Calculated properties

β-phase Si3N4 (0001) surface functionalized with NH2 at 6.0 groups/nm² and NH at 6.0 groups/nm², etch step (*N)2(*NH)SiCl + HF(g) + H2O(g) → (*N)2(*NH)SiF + HCl(g) + H2O(g) (HF replacing Cl, with H2O as the proton's relay), 1.50 nm² slab model by r²SCAN+rVV10 → calculated band gap of the thin slab before the reaction step, including surface states 3.91 eV, calculated thin-slab band gap including surface states after the reaction step and removal of any gaseous product 3.91 eV
Si(110) surface with each topmost Si atom bonded to one H atom, etch step (*Si)SiF3 + HF(g) → *SiH + SiF4(g) (HF breaking the last Si-Si back bond; once the site has reacted with 2 HF), 1.25 nm² slab model by HSE06-D3(BJ)//r²SCAN+rVV10 (remark: its k-points omit Γ, so the gap may be too wide; may include the relief of strain in an etched pit) → calculated thin-slab band gap including surface states after the reaction step and removal of any gaseous product 2.55 eV, vacuum-referenced energy of the slab's highest occupied state after reaction and desorption of any volatile product -5.59 eV, slab LUMO energy vs. vacuum after reaction, with any gas-phase product removed -3.03 eV
a-SiO2 with a surface Si-CH3 concentration of 4.1 × 10¹⁴ cm⁻², etch step (*O)2Si(CH3)2 + HF(g) + HF(g) → (*O)2SiF(CH3) + CH4(g) + HF(g) (HF replacing CH3, with a second HF as the proton's relay), site: Si, initial bonds: O 1.64 Å, O 1.65 Å, C 1.84 Å, C 1.85 Å, bond broken: 1.85 Å, cell area: 1.45 nm² by HSE06-D3(BJ)//r²SCAN+rVV10 (remark: one patch of a glass that a learned potential made; one site of one small amorphous model) → calculated band gap of the thin slab before the reaction step, including surface states 6.96 eV, highest occupied level of the slab relative to the vacuum level before reaction -7.94 eV, lowest unoccupied orbital energy of the initial slab on the absolute vacuum scale -0.98 eV, calculated thin-slab band gap including surface states at the transition state 7.38 eV